DFT results

| Formula | Symmetry | Case | Method | Result |
|---|---|---|---|---|
| NbC metal gate on 2.8 nm of HfO<sub>2</sub> over 0.7 nm of SiO<sub>2</sub> with 1 aluminum atom(s) in the capping plane and with 3 oxygen-plane and 4 contact-plane sites vacant | - | - | Our DFT code (PBE) | gate voltage at threshold 0.717 V; log10(J<sub>G</sub>) -11.7 A/cm²; Q<sub>ch</sub>/q 0.159 10¹²/cm²; effective metal work function 4.94 eV; ideal work of adhesion 8.35 J m⁻² |
| IrLaSb | Pnma | compare: mixture | PBEsol against the same mixture | E(compound) − E(competing-phase mixture) in PBEsol 6 meV/atom |
| SnLi<sub>2</sub>S<sub>3</sub> | Imm2 | - | r²SCAN+rVV10 | total magnetic moment per atom 0.00 μB per atom |
| Cu<sub>2</sub>O doped to 10^19.85 cm⁻³ with sodium and grown at 835 °C with the anion chemical potential a fraction 1 of the way from the anion-poor to the anion-rich limit | - | - | VASP (PBEsol) | acceptor binding energy 0.145 eV |
| Pa3Np | Pm-3m | - | PBE | maximum local magnetic moment 3.31 Bohr magnetons; magnetization 0.00 T; abs((N_↑ − N_↓)/(N_↑ + N_↓)) at E<sub>F</sub> 0.0 %; magnetic energy difference ΔE = E<sub>other</sub> − E<sub>FM</sub> (lowest-energy other order) -58.7 meV per magnetic atom |
| Cu<sub>2</sub>Gd | Imma | - | r2SCAN | volume per atom 17.9 Å^3/atom |
| MgBrCl (magnesium bromide chloride) | P-3m1 | - | r2SCAN | r2SCAN high-frequency relative permittivity 2.88 |
| NiLa<sub>2</sub>Sb (001) surface | Pnma | - | r2SCAN | surface formation energy 0.83 J m⁻² |